At the r2SCAN+rVV10 level, TlCl [#63] shows an exfoliation energy of 21.1 meV/Å^2, an E_exf of 104 meV per atom, an ionization potential (IP) of the isolated layer of 5.69 eV and a monolayer electron affinity χ of 1.81 eV. According to r2SCAN+rVV10, Sr2PtZn [#160] has an exfoliation energy of 41.6 meV/Å^2, an E_exf of 174 meV per atom, a monolayer density of states at the Fermi level of 0.60 per eV per atom, a work function of the layer of 2.76 eV and a layer thickness between outermost atomic planes of 3.86 Å.